| crystal | system | theory | remark | result |
|---|---|---|---|---|
| Ru(0001), with a quarter layer of O in hcp hollows (2×2) | band of the Si-O stretch of O bonded to three Ru and Si (mixed with the symmetric Ru-O stretch of O bonded to three Ru and Si; one mode per cell) at the reacting site after the step SiMe3(NMe2) → SiMe3* + NMe2*, 1.0 nm² surface cell | rev-vdW-DF2 | the product may have lower forms | average length of the stretching bonds 1.698 Å |
| α-cristobalite SiO2(101) with 4.9 single silanols per nm² | band of the B-O stretch of O bonded to B and Si (mixed with the symmetric B-O stretch of OH bonded to B; one mode per cell) at the reacting site before the step B-O-H* + HfCl4 → B-O-HfCl3* + HCl (earlier: BCl3 binds at O-H and loses Cl as HCl, then H2O replaces the grafted group's Cl with OH, releasing HCl (twice)), 1.6 nm² cell | r2SCAN+rVV10 | - | average length of the stretching bonds 1.356 Å; bond-projected interatomic force constant in Cartesian coordinates 29.8 eV/Å²; fraction of the band's vibrational character from the assigned motion 67 % |
| Si(100)-(2×1), with one H on each dimer atom | band of the antisymmetric C-H stretch of CH3 bonded to C (12 modes per cell) at the reacting site after the step Si-H* + Hf(NEt2)4 → Si-Hf(NEt2)3* + HNEt2, 1.2 nm² cell | DFT-PBEsol | the product may have lower forms | average length of the stretching bonds 1.103 Å |
| OH-terminated amorphous InGaZnO4 (6.9 OH nm⁻²) | band of the antisymmetric Zn-O stretch of O bonded to Al and two Zn (one mode per cell) at the reacting site after the step O-AlCl2* + H2O → O-AlCl(OH)* + HCl (earlier: AlCl3 monomer binds at O-H and loses Cl as HCl), 1.2 nm² surface cell | r2SCAN+rVV10 | one small patch, and a learned potential made the glass; the product may have lower forms | average length of the stretching bonds 1.943 Å |
| p(2×2)-O on Ir(111) at a quarter monolayer in fcc hollows | band of the C-H stretch of CH bonded to two C and Ru (the higher in wavenumber of 2 such; 7 modes per cell) at the reacting site after the step Ru(EtCp)2 → C14H17Ru* + H* (Ru(EtCp)2 dissociates at a C-H bond of an ethyl's CH3), 1.0 nm² surface cell | r2SCAN+rVV10 | the product may have lower forms | average length of the stretching bonds 1.081 Å; bond-projected interatomic force constant in Cartesian coordinates 33.7 eV/Å² |
| β-phase Si3N4 (0001) surface with areal densities of 6.0 NH2/nm² and 6.0 NH/nm² | band of the N-H stretch of hydrogen-bonded NH2 bonded to Hf and Si (the higher in wavenumber of 2 such; one mode per cell) at the reacting site after the step N-HfCl3* + NH3 → N-HfCl2(NH2)* + HCl (earlier: HfCl4 binds at N-H and loses Cl as HCl), 1.5 nm² surface cell | r2SCAN+rVV10 | the product may have lower forms | average length of the stretching bonds 1.022 Å; bond-projected interatomic force constant in Cartesian coordinates 37.6 eV/Å²; dHB(H···Cl) 2.29 Å |
| hydroxylated m-HfO2(-111) with 2.3 terminal and 2.3 bridging OH groups per nm² | band of the Hf-O stretch of O bonded to Hf and Mo (mixed with the skeletal bend at Mo bonded to four F and three O; symmetric Mo-F stretch of F bonded to Hf and Mo; one mode per cell) at the reacting site after the step O-MoF5* + H2O → O-MoF4(OH)* + HF (earlier: MoF6 binds at O-H and loses F as HF), 1.3 nm² surface cell | rev-vdW-DF2 | other bonds also changed, which the equation doesn't show; the product may have lower forms | average length of the stretching bonds 2.310 Å |
| clean (001) surface of Si0.75Ge0.25, 2×1-reconstructed | band of the Si-P stretch of PH2 bonded to Si (mixed with the motion of the slab's own bonds; one mode per cell) at the reacting site after the step PH3(g) → PH2* + H* (at the two atoms of one dimer (bare Si and bare Si)), 2.4 nm² surface cell | DFT-PBEsol | the product may have lower forms | average length of the stretching bonds 2.272 Å |
| hydroxylated alpha-Al2O3 (0001) carrying 15.3 × 10¹⁴ bridging OH/cm² | band of the O-H stretch of weakly hydrogen-bonded OH bonded to two Al (one mode per cell) at the reacting site after the step O-SiMe3* + TiCl4 → O-TiCl3* + SiMe3Cl (earlier: SiMe3(NMe2) binds at O-H and loses NMe2 as HNMe2), 1.4 nm² surface cell | rev-vdW-DF2 | the product may have lower forms | average length of the stretching bonds 0.981 Å |
| bare hexagonal-structure La2O3(0001) slab | band of the Si-O stretch of O bonded to three La and Si (mixed with the symmetric N-C stretch of CH3 bonded to N; the higher in wavenumber of 2 such; one mode per cell) at the reacting site after the step SiMe3(NMe2) → SiMe3* + NMe2*, 1.2 nm² surface cell | DFT-PBEsol | the product may have lower forms | average length of the stretching bonds 1.664 Å |